{"compound": "clean (110) facet of W", "system": "reaction C4H10N* + H2 → BuNH2 + H* at a full inhibitor layer of butylamine (bound by BuNH2 → C4H10N* + ½ H2; 6.1 per nm²), 1.48 nm² periodic slab, gas held at 10 Pa", "method": "transition-state theory on rev-vdW-DF2//r²SCAN+rVV10", "remark": "r2SCAN+rVV10 missed its lab check on layers' densities and losses; a higher saddle may lie on the way", "log10 of the reverse rate constant in s⁻¹ (250 °C)": 12.1, "log10 of the reaction probability per collision (250 °C)": -7.5}